Computed values

r2SCAN ΔSCF on HSE06 geometries predicts that a Si atom (bonded to 4 Si at 2.35 to 2.36 Å; 8.6 Å into the Si from the interface) in a stack of Si(110) with an overlayer of SiO2 (remark: atoms' shifts narrowly missed their lab check; one small model of the interface; the frozen core made Si's shifts 12% too large in test molecules) has a Si 2p CLS vs. mean BE inside the Si of 0.00 eV.